With r2SCAN+rVV10 shifted to the HSE06 gap, we obtain for BaHgPaBr₆ (#163) an optical absorption edge at 1 μm⁻¹ (direct transitions only) of 3.60 eV, a computed E_onset − Eg of 0.85 eV, an optical absorption edge at 10 μm⁻¹ (direct transitions only) of 4.16 eV, a linear absorption coefficient (direct transitions, 589 nm) of 0.00 per μm and an ideal PCE at 0.5 μm absorber thickness (direct transitions only) of 1.1 %.

With DFT (r2SCAN), we obtain for Ba₄Mg₃Ag (#123) an abs. cross section per particle volume (small sphere in water, 400–700 nm) of 27 μm²/μm³ and an abs. cross section per particle volume (small sphere in water, 700–1350 nm) of 13 μm²/μm³.